Simulation summary

Within DD-PBE0 on HSE06 geometries, a Pd-on-Ga substitution in gallium(III) nitride (charge +1, spin 1, about C3v symmetry, nucleus: Pd with 4 N at 1.97 to 2.06 Å, part of the defect and with the most spin) (remark: transition-metal guests' couplings missed their lab check; the orbital term is left out, and may be large) is found to have an axial term (A∥ − a)/2 of the hyperfine interaction with the palladium-105 nucleus of 20.2 MHz.